formula & space group & system & theory & remark & result & measured \\
\hline
ordered Ta$_{0.25}$Nb$_{0.75}$N & Pmm2 & +1.5% uniaxial deformation along [010] & PBE & doubtful & electron effective mass 0.50 mₑ & - \\
AsI$_2$Sr$_2$Tl & P$\bar{6}$m2 & (0001)-plane biaxial strain: +2.25% & PW91 & - & theoretical bandgap energy 0.46 eV & - \\
CdSe$_3$Zn$_2$ & P3m1 & - & PBE0@PBE & - & theoretical bandgap energy 2.41 eV & - \\
Cd$_6$S$_5$Se & P3m1 & - & LDA & - & C$_{13}$ 48.69 GPa; C$_{33}$ 101.9 GPa; C$_{44}$ 15.36 GPa; Poisson's ratio (Voigt–Reuss–Hill average) 0.375; longitudinal wave speed c$_L$ in a polycrystal 4.191 km/s; speed of sound (shear waves, polycrystal) 1.876 km/s & - \\
NbO$_6$Pb$_2$Sc & Pmm2 & - & PBEsol & - & E$_{form}$ -2.38 eV/atom & - \\
O$_3$SrZr & Amm2 & - & PBEsol & - & E$_{form}$ -3.34 eV/atom & O3SrZr (Pnma): formation enthalpy -1767.3 kJ/mol (298 K) \\
NbO$_6$RuSr$_2$ & P4/mmm & -1% uniaxial deformation along [001] & PBEsol & - & a-axis lattice constant 5.612 Å; c-axis lattice parameter 3.931 Å; theoretical density 6.239 g/cm3; avg. NN distance r$_{NN}$ 2.126 Å; distance from ruthenium to the closest atom in its first coordination shell 1.966 Å; distance from ruthenium to the furthest atom in its first coordination sphere 2.012 Å & - \\
CdKSb & P4/nmm & (001)-plane biaxial strain: +1% & PBEsol & without LO-TO splitting & highest optical phonon frequency at Γ 142 1/cm & - \\